First-principles data

When orthorhombic TlCsGeCl5Br (No. 44) is calculated with mBEEF, the formation energy per atom is -1.32 eV atom⁻¹.

When orthorhombic In3Pd2NiCa6 (No. 65) is calculated with LDA, the theoretical energy gap is 0.00 eV.

We ran optB88-vdW on monoclinic AuGeSiP3 (No. 8) and found that its theoretical energy gap is 0.00 eV.

We ran r²SCAN on monoclinic Ag2NaKC4N4 (No. 10) (pressure: 6 GPa) and found that its average volume per atom is 14.9 Å^3/atom.

We ran r²SCAN on orthorhombic ordered LaP0.8As0.2 (No. 71) and found that its formation energy per atom is -1.83 eV atom⁻¹.

We ran TM on orthorhombic Ta2O5 (No. 59) ((001) biaxial strain, ε = -3%) and found that its strain energy per atom is 35.27 meV atom⁻¹ and its avg. in-plane stress (+ = tension) is -12.79 GPa.

When 1T-SiTe2 (No. 164) (+1% uniaxial strain parallel to [11-20]) is calculated with r²SCAN+D3(BJ), the average volume per atom is 27.8 Å^3/atom.

We ran GGA-PBEsol on hexagonal RuScMg (No. 189) and found that its lowest q = 0 optical phonon frequency ν_opt (minus sign if imaginary) is 64.65 1/cm, its phonon-limited in-plane resistivity ρ_ab at 300 K is 49.14 μΩ·cm, its phonon-limited electrical resistivity ρ_c at 300 K is 28.70 μΩ·cm, its electron-phonon mass enhancement parameter λ is 0.367 and its electron MFP at 300 K is 5.385 nm.

When monoclinic Sn2LiI5 (No. 5) (+2% uniaxial strain parallel to [100]) is calculated with r²SCAN, the longest I–neighbour distance in the first coordination sphere is 3.441 angstrom and the average transverse strain is -0.399 %.

We ran PET-OMat-S (machine-learned potential) on rhombohedral ZnHgCd2S4 (No. 160) (+3% uniaxial strain parallel to [1-100]) and found that its lowest q = 0 optical phonon frequency ν_opt (minus sign if imaginary) is 26.59 1/cm.

We ran optB86b-vdW on tetragonal AuCoPd2 (No. 123) and found that its net spin moment is 0.63 μB per atom.

We ran HSEsol on triclinic Tl2Li2STeSe2 (No. 1) and found that its average volume per atom is 26.8 Å^3/atom.